- LiNiP2 (space group P21/c): DFT-PBE magnetic moment 0.00 μB/atom
- KLaZr2O6 (potassium lanthanum zirconium oxide) (space group Pmm2): MACE-MPA-0 (machine-learned potential) (remark: without LO-TO splitting) highest Γ-point phonon frequency 749 cm^-1
- MoSSe, two-dimensional structure: HSE06@PBE EA 3.68 eV
- SrRuO3 (strontium ruthenium oxide) (space group Cmcm): DFT-PBEsol density ρ 6.646 g/cm^3, average nearest-neighbor distance 2.087 angstrom, unit cell dimension a 3.207 angstrom, b 9.984 angstrom, unit-cell edge length c 7.389 angstrom, minimum nearest-neighbour distance for Ru 1.934 angstrom; vs measured: SrRuO3 (orthorhombic perovskite, Pnma): density 6518 kg/m³
- cubic SrTiO3, -4.5% uniaxial strain along [111], other dimensions held: DFT (LDA) minimum optical phonon frequency ω_min at the Γ point (imaginary modes negative) 105.2 cm^-1, relative permittivity ε_r (electronic contribution, averaged over directions) 6.341; vs measured: unstrained SrTiO3 (Pm-3m): electronic permittivity 6.1 (from refractive index squared)
- CuAu-ordered GaAlN2 (space group P-4m2): PBEsol+D3 calculated lowest direct bandgap 2.794 eV
- Hf2Zr3TiN6 (hafnium zirconium titanium nitride) (space group P3m1): PW91 density of states within about 0.4 eV of the Fermi energy 0.337 states/eV per atom
- CoNiAl2 intermetallic (space group P4/mmm): rSCAN average volume per atom 11.5 Å3/atom